formula  space group  system  functional  result
PdPt5Si3  C2  Co dopant on a Pd site, 1 in 4  DFT-r2SCAN  density of states within about 0.4 eV of the Fermi energy 0.298 states/eV per atom
Se3Sr4Te  Pm-3m  -  DFT-PBEsol  average electron effective mass 0.36 mₑ